DFT results

With rev-vdW-DF2, we obtain for CCHC(O)CHC adsorbed on Ru(0001) a shortest bond from adsorbate C to surface Ru of 2.02 Å, a shortest bond from adsorbate O to surface Ru of 2.18 Å, a longest C-C bond length within the adsorbate of 1.48 Å, a C-H bond length within the adsorbate of 1.09 Å and a C-O bond length within the adsorbate of 1.31 Å.